Crystal, Space group, Case, Theory, Remark, Result
aqueous species WO2F4³⁻, -, "octahedral coordination, spin doublet", B3LYP-D4/C-PCM with 12 explicit outer waters, -, average tungsten–fluorine bond length 2.064 angstrom; average W=O bond length 1.812 angstrom; number of solute–outer water hydrogen bonds with the solute as donor 0.00; number of hydrogen bonds accepted from outer-sphere water molecules 12
MgZnO2, "Pmc2_1, orthorhombic", "beryllium substitutional on zinc, atomically ordered alloy", r2SCAN with HSE06 band edges + a polaron self-interaction correction, such peaks were too low in GaN, "free-to-bound emission peak (radiative electron capture, initial q = +1) 2.13 eV"
amorphous phase of Ru36Al54C10, -, "rapidly cooled from the melt, vibrations excluded", PBEsol + Kubo-Greenwood, "the same calculation in r2SCAN missed its lab check on glasses; the true value may be far higher, owing to localization; some light atoms bonded to each other; not fully relaxed; a learned potential made the glass", residual dc resistivity 376 micro-ohm cm
sinoite (disilicon dinitride oxide), -, "nickel substitutional on silicon, charge +1, spin 5/2, about C1 symmetry, nucleus: Si with 1 O at 1.61 Å and 3 N at 1.71 to 1.74 Å, 3.09 Å from the atom with the most spin, mean of 2 alike", r2SCAN on HSE06 geometries, the isotropic part lacks core polarization, isotropic hyperfine constant a(²⁹Si) 5.08 MHz; axial component b of the ²⁹Si hyperfine tensor (A∥ = a + 2b) -0.28 MHz
the reaction IrCl3* + Si* → IrCl2* + SiCl* on Si-terminated IrSi(011) (axes b < a < c) precovered with 7.6 Si per nm², -, 1.57 nm² cell, rev-vdW-DF2, the surface itself rearranges, "Ir-Cl separation at the saddle point for the dissociating bond 2.98 angstrom; length of the forming Cl-Si bond in the transition state 2.19 angstrom; ν_imag of the transition state (magnitude, slab frozen) 103 cm-1; transition-state net Bader charge of the adsorbate -1.54 e; zero-point energy correction to the forward activation energy -0.01 eV"
non-crystalline Ga-Zn oxide of metal composition Ga:Zn = 1:1, -, "O atom (bonded to 2 Ga and 1 Zn; 3.02 Å from the defect) at interstitial H (charge -1; as a hydroxyl; nearest metals Zn at 2.4 Å, Ga at 2.5 Å, Ga at 2.6 Å, Zn at 2.6 Å and Ga at 2.9 Å)", HSE06 on r2SCAN geometries, such values missed their lab check; a learned potential made the glass; metals trap two of the electrons, NQCC C_Q for ¹⁷O 4.65 MHz
interstitial Ag in amorphous SiOCN containing 11% H, -, "q = +1 e, Fermi level in mid-gap, arithmetic mean over the global-minimum sites of the cells", r²SCAN, not checked against measurements; the glass is a bond-switching model, solution energy relative to bulk Ag 1.98 eV; solution energy (atomic Ag reference) -0.89 eV
RuAl, Pm-3m, "F-O pair (F off-centre on a vacant Ru site and interstitial O), CsCl type structure, 108-site supercell, 5.41 Å apart, sharing no host neighbours, F beside 2 Al, O beside 2 Al and 1 Ru", r²SCAN, -, relaxation volume change ΔV_rel on pairing -0.2 Å³; largest displacement among the host lattice atoms 0.31 angstrom; Bader charge on F -0.93 e; d_min(F-Al) 1.96 angstrom; off-center displacement of F 0.94 angstrom; Bader charge on O -1.42 e
pristine GaAs (110) facet, -, "surface As atom (bonded to 3 Ga, and to C of the adsorbate; 0.5 Å below the adsorbate-free surface's top heavy atom) beside intact adsorbed hexafluorobutadiene, areal coverage of 0.74 per square nanometer", r2SCAN ΔSCF on r2SCAN+rVV10 geometries, "its lab check passed, but had no case like this", ΔEB(As 3d5/2) relative to the substrate line 0.75 eV; initial-state contribution to the As 3d5/2 core-level shift relative to the substrate peak 0.38 eV; final-state relaxation term in BE(As 3d5/2) − BE(substrate As 3d5/2) 0.37 eV
single Rh adatom at a close-packed step on vicinal Pt(100), -, -, transition-state theory on RPBE with r2SCAN+rVV10's prefactor, the same calculation in r2SCAN+rVV10 missed its lab check on barriers; functionals disagree on its spin, "intralayer hop rate per path on the terrace, 25 °C 3.5e-05 s⁻¹; intralayer hop rate per path on the terrace, 100 °C 0.090 s⁻¹; intralayer hop rate per path on the terrace, 250 °C 680 s⁻¹; intralayer hop rate per path on the terrace, 400 °C 97000 s⁻¹"
bare m-ZrO2(-111) surface, -, "ligand transfer O* + COCl2 → O-COCl* + Cl*, which hands Cl to a top Zr atom (originally bonded to 6 O), surface area of 1.33 nm² per cell", transition-state theory on r2SCAN+rVV10, not checked against measurements; a lower path may exist, log10 of the rate constant (s⁻¹) from the adsorbed state at 150 °C 10.3; log10 of the rate constant (s⁻¹) from the adsorbed state at 250 °C 10.7; log10 of the rate constant (s⁻¹) from the adsorbed state at 350 °C 11.0
gaseous AsMe2Ph, -, name: dimethyl(phenyl)arsine, binary-encounter-Bethe (BEB) theory on Hartree-Fock orbitals with an ωB97M-V threshold, this method missed its lab check, σ_max (total electron-impact ionization) 22.4 Å²
clean a-InGaZnO4 slab, -, "reaction TiCl4 → TiCl3* + Cl* (dissociative adsorption), in-plane supercell area of 1.16 nm²", r2SCAN+rVV10, one patch of a glass that a learned potential made, computed pre-reaction bandgap of the thin slab with surface states included 1.92 eV; computed transition-state bandgap of the thin slab with surface states included 1.96 eV; computed post-reaction bandgap of the thin slab with surface states included and the products still adsorbed 1.65 eV
wet-chemical oxidation of the Ge–Ge bond in the germanium model GeH2(GeH3)-GeH3 with aqueous H2O2 as the oxidant, -, "one-step oxidation, [etchant] = 1 M, 4 extra explicit H2O", ωB97M-V/SMD//B3LYP-D4, this method missed its lab check; the change with temperature is unreliable; ωB97M-V's barriers for Ge and SiGe are far above those from measured etch rates, largest free energy barrier at 80 °C measured from the reactants or any preceding minimum 176.3 kJ/mol; log10(k_Eyring/s⁻¹) per bond at 80 °C with 1 mol/L etchant -13.2
C2H5* dissociation to C2H4* + H* on the (110) face of Al-terminated D0₂₃ (ZrAl3-type) ZrAl3, -, -, optB88-vdW//rev-vdW-DF2, not checked against measurements, reaction energy for separately adsorbed reactants and products 0.08 eV
HF2⁻-mediated Si–N bond breaking in the Si(NH2)3-NH2 cluster model of silicon nitride in water, -, "extra explicit waters: 4, etchant: 1 M, mechanism: associative, path: alternative to the lowest found", ωB97M-V/SMD//B3LYP-D4, this method missed its lab check; ωB97M-V's Si-N barriers are far below those from measured etch rates, largest free energy barrier at 25 °C measured from the reactants or any preceding minimum 32.1 kJ/mol